DFT results

Calculations on MoCoTe$_4$ (space group R3m) with r²SCAN+rVV10 yield a magnetic moment of 0.00 μB/atom.
Calculations on SnGe$_2$O$_6$ (space group P$\bar{3}$1m) with HSE06 yield a magnetic moment of 0.00 μB/atom.
Calculations on Cr$_4$Na$_7$O$_8$ (space group P$\bar{3}$m1) with r2SCAN yield a magnetic moment of 0.00 μB/atom.
With r²SCAN+rVV10, we obtain for α-sodium trioxovanadate(V) a magnetic moment of 0.00 μB/atom.